| crystal | symmetry | system | method | result |
|---|---|---|---|---|
| Ba$_2$OsH$_6$ | Fm$\bar{3}$m, no. 225 | valence-band holes | r2SCAN + spin-orbit coupling | Seebeck coefficient at 300 K (doping 1e+18 per cm³) 663 μV/K; Seebeck coefficient at 300 K (doping 1e+19 per cm³) 465 μV/K; Seebeck coefficient at 300 K (doping 1e+20 per cm³) 270 μV/K; Seebeck coefficient at 300 K (doping 1e+21 per cm³) 100 μV/K |
| BaBi2F8 | C2/m | electrons | HSE06 + spin-orbit coupling | Seebeck coefficient at 900 K (doping 1e+18 per cm³) -792 μV/K; Seebeck coefficient at 900 K (doping 1e+19 per cm³) -594 μV/K; Seebeck coefficient at 900 K (doping 1e+20 per cm³) -395 μV/K; Seebeck coefficient at 900 K (doping 1e+21 per cm³) -195 μV/K |
| CuMg2(AsO4)2 | P-1 | - | DFT (r2SCAN) | rms displacement at 298 K (Cu, a) 0.069 Å; rms displacement at 298 K (Cu, b) 0.080 Å; rms displacement at 298 K (Cu, c) 0.097 Å; rms displacement at 298 K (Mg, a) 0.088 Å; rms displacement at 298 K (Mg, b) 0.086 Å; rms displacement at 298 K (Mg, c) 0.082 Å |
| Mg$_4$RuIrGe$_2$ | P$\bar{6}$m2, no. 187 | - | PBEsol + spin-orbit coupling | plasma energy (a) 5.6 eV; plasma energy (c) 2.4 eV |